DFT (r2SCAN) gives a Si dangling bond (backed by two O and one Si) near the interface of SiO2 on Si(110) (1.4 Å into the amorphous SiO2 from interface 1, total charge 0, reaction: Si-H + HCl → Si-Cl + H2) (remark: one path at one site in one model; the products have a lower arrangement; not checked against measurements) a FS energy vs. lone neutral passivated center and HCl(g) of -0.03 eV.